DFT results

At the DFT-r2SCAN level, Ru on Zr's site in monoclinic ZrO2 (space group P21/c) (charge -2) (remark: such values missed their lab check, which had only other elements) shows an initial-state Zr 3d BE shift vs. pristine bulk (one atom at 3.9 Å from the defect center, lower-valued of 2 distinct environments there) of -0.59 eV and an initial-state ΔEB(Zr 3d) w.r.t. perfect crystal (one atom at r = 3.9 Å from defect center, higher-valued of 2 site types at this r) of -0.48 eV.

According to DFT-r2SCAN, Sr replacing Hf in ordered Hf0.5Zr0.5O2 (space group Pc) (-2 charge state, polar o-phase, Hf and Zr ordered on alternate (001) planes) (remark: such values missed their lab check, which had only other elements) has a mean Zr 3d BE shift vs. defect-free bulk in the initial-state approximation (2 atoms 3.5 Å from the defect centre, lower-valued of 2 groups at this distance) of -0.43 eV, a Zr 3d BE(defective) − BE(pristine), initial state only, 2-atom mean for the higher-valued of 2 kinds of site at 3.5 Å from the defect centre of -0.30 eV and an initial-state Zr 3d core-level binding energy shift relative to the pristine crystal for an atom 3.7 Å from the defect center of -0.53 eV.